compound; case; theory; minimum Mg-Si distance from the solute [Å]; minimum Mg-Mo distance from the solute [Å]; Voronoi cell volume of the Mg solute [Å3]
Mg_Mo substitutional defect at the (112) symmetric [1-10]-tilt grain boundary in C11b MoSi2; lowest-energy site, one solute atom per 0.82 nm²; r²SCAN; 2.65; 3.39; 17.0